At the DFT-PBE level, Ga4Al3As7 (space group Cm) (Cm atomic arrangement with 43% mixed pairs) shows a calculated Eg of 0.78 eV.
At the DFT-PBE level, CuGaPCl (space group R3m) (uniaxial ε_[0001] = +4.5%, ε⊥ = 0) shows a calculated Eg of 1.12 eV.